Calculated properties

- tetragonal V2Sn (space group I4/mmm, #139), at p = 3 GPa: DFT-HSE06 N(E) within ~0.2 eV of EF 0.452 states/eV per atom, mean magnitude of the group velocity on the Fermi surface 4.472 10⁵ m/s
- orthorhombic NbSi (space group Cmcm, #63): r2SCAN+rVV10 N(E) within ~0.2 eV of EF 0.507 states/eV per atom, mean magnitude of the group velocity on the Fermi surface 5.493 10⁵ m/s